1. C-type yttrium(III) oxide, complex of a substitutional N impurity at the O site and an Y vacancy defect, charge -1, spin 1/2, on the Y site with 6 O at a mean 2.28 Å, about C1 symmetry, nucleus: Y with 6 O at 2.22 to 2.37 Å, 3.31 Å from the atom with the most spin: hybrid DFT (HSE06) (remark: this charge is never the stable one; the isotropic part lacks core polarization) isotropic hyperfine constant a of yttrium-89 -1.10 MHz, ⁸⁹Y uniaxial hyperfine constant (A∥ − a_iso)/2 -0.39 MHz